Simulation summary

According to TPSS, Y2Pt3AgGe4 [P-4m2] has a N(E) within ~0.4 eV of E_F of 0.417 states/eV per atom.

At the SevenNet-l3i5 (machine-learned potential) level, the (11-20) surface of InSiO3 [P-31m] (9.5 Å film) shows a surface energy γ of 0.85 J/m^2.

According to PBEsol, neutral antisite vanadium on the zinc sublattice in ZnMn2V [P4/mmm] (supercell size: 32 atoms, reference: pure elements) (remark: doubtful) has a formation enthalpy of -0.50 eV.

At the PBEsol level, Li3AlGa2O6 [Cm] (remark: doubtful) shows a total (electronic + ionic) dielectric constant of 9.8.

At the PBEsol level, NbCuCs2S4 [Fddd] shows a calculated bandgap of 1.96 eV.

At the PBEsol level, a slab model of the (10-10) surface of FeB2 (about 10 Å thick, with ruthenium in place of the outermost iron) shows an avg. NN distance r_NN of 1.847 Å, a thickness d from the bottommost to the topmost atom of 8.056 Å and a substituent–host nearest-neighbor distance in the film of 2.085 Å.

At the HSE06 level, a (11-20)-oriented surface of Al3Cu2 [P-3m1] (slab thickness = 6.1 Å) (remark: doubtful) shows a N(E) within ~0.2 eV of E_F of 0.199 states/eV per atom.

According to PET-OMat-S (machine-learned potential), Au4Pd4RuBa3 [P2] has a volume of 22.1 Å3/atom.

At the LDA level, a neutral V vacancy in VFePt2 [P4/mmm] (32-atom cell) (remark: doubtful) shows a N(E) within ~0.4 eV of E_F of 0.825 states/eV per atom, a spin polarization near the Fermi level of -59.79 %, a total magnetic moment per cell of 11.52 μB and a maximum site-projected spin moment of 2.442 μB.

At the r2SCAN level, the (010) surface of CaCuIn2 [Cmcm] (16.0 Å film) shows a surface energy γ of 0.67 J/m^2.

At the HSE06 level, the (010) surface of CoPdNi3 [Cm] (3.8 Å film) (remark: doubtful: it includes the strain energy of another functional's geometry) shows a surface energy γ of 1.61 J/m^2.

Experiment gives bulk Ga (Cmce) a band gap of 0 eV (a metal, no gap). According to HSE06, the (110) surface of Ga-III [I4/mmm] (6.0 Å film) has a calculated bandgap of 0.00 eV.